We ran r2SCAN+rVV10 on the (100) facet of rock-salt CeN and found that its work function is 2.00 eV.

We ran r2SCAN on the (001) facet of Rh3ScRa2 (space group Immm, #71) and found that its work function is 1.93 eV.

When the (313) facet of Zr2Hf (space group C2/m, #12) is calculated with r2SCAN, the work function is 4.14 eV.

When the (101) facet of Sn2Ir2Ba (space group P4/nmm, #129) is calculated with PBE, the work function is 2.95 eV.

We ran r2SCAN on the (001) facet of Ca3Si4 (space group P-4m2, #115) and found that its work function is 1.88 eV.

We ran PBE on the (001) surface of HfSiSe (space group P4/nmm) and found that its work function is 4.66 eV.

When the (211) facet of Nb5SiSb2 (space group I4/mcm, #140) is calculated with r2SCAN, the work function is 3.88 eV.

When the (10-14) facet of ZrCsTe2 (space group R-3m, #166) is calculated with r2SCAN+rVV10, the work function is 2.65 eV.

When the (010) surface of BaCaNi2Si2 (space group Pmc21) (no spin) is calculated with r2SCAN, the work function is 1.99 eV.

We ran r2SCAN+rVV10 on the (001) facet of Th3BiO5 (space group P4/nmm, #129) and found that its work function is 5.17 eV.

When the (221) facet of Ga2CuRh (space group Cmme, #67) is calculated with r2SCAN, the work function is 4.49 eV.

We ran r2SCAN on the (100) facet of ordered W0.25Mo1.75N3 (space group C2, #5) and found that its work function is 4.46 eV.

When the (211) surface of Th2Ge (space group I4/mcm) is calculated with PBE, the work function is 3.46 eV.

We ran r2SCAN+rVV10 on the (01-12) facet of Rh2Pt7Te8 (space group R-3m, #166) and found that its work function is 4.94 eV.

When the (105) surface of ReIr2 (space group I4/mmm) is calculated with PBE, the work function is 5.01 eV.

We ran r2SCAN on the (101) facet of Pt2Ba2SiP (space group P2_1, #4) and found that its work function is 1.99 eV.